Simulation summary

## NbTe₄W in No. 187, I substituting for Te (I_Te) (next to 3 W), I doping level: 25%
DFT (LDA) results
DOS near E_F (about ±0.4 eV): 0.850 states/eV per atom

## MoSi₄W in No. 123, (110) slab, d_slab = 9.0 Å
DFT (LDA) results
surface energy γ: 2.54 J m-2

## GeN₈Si₅ in No. 9
AM05 results
calculated maximum gap around the Fermi energy: 4.292 eV
calculated energy separation between the highest filled and lowest empty states: 4.292 eV

## BrI₅Pb₃ in No. 156, Se substituting for I (Se_I) (site 1 of 5), 1 of 20 replaced
optB88-vdW results
total spin magnetic moment of the cell: 1 μ_B
largest local spin magnetic moment μ_spin: 0.246 μ_B

## PdS₂ in No. 61, (100) slab, d_slab = 8.3 Å
DFT (LDA) results
DOS near E_F (about ±0.2 eV): 0.278 states/eV per atom

## Co₂In₉K in No. 191, Fe substituting for Co (Fe_Co), 1 of 4 replaced
DFT-PBEsol results
remark: doubtful
substitution energy: 0.58 eV

## TiMoN2 in P-3m1, (10-10) surface, 12.2 Å film
DFT-PBE results
remark: doubtful: it includes the strain energy of another functional's geometry
surface energy γ: 1.97 J m-2

## AgCuNiSn in No. 216, (110) slab, d_slab = 8.9 Å
DFT (LDA) results
DOS near E_F (about ±0.2 eV): 0.455 states/eV per atom

## NbSe₄W in No. 187, Sb substituting for W (Sb_W), 1 of 4 replaced
PBE+D3(BJ) results
substitution energy: 3.55 eV

## FeNi₃ in No. 139
DFT-PBEsol results
net magnetic moment μ: 1.12 Bohr magnetons per atom
expt.: Fe0.25Ni0.75 (Pm-3m): saturation moment per atom = 1.22 μB (single crystal, 300 K, atomically ordered, volume magnetization)

## AlGa₃Te₄, two-dimensional (2D) nanosheet
DFT-PBEsol results
E_vac − E_CBM: 3.87 eV

## GeSSe in No. 7
DFT (LDA) results
cell length a: 6.106 angstrom
b-axis length: 7.745 angstrom
lattice parameter c: 6.129 angstrom
theoretical density: 4.294 g cm⁻³
average distance from each atom to its closest neighbor: 2.269 angstrom
conventional-cell β: 101.4 deg
expt.: GeSSe (α): density = 4 g/cm³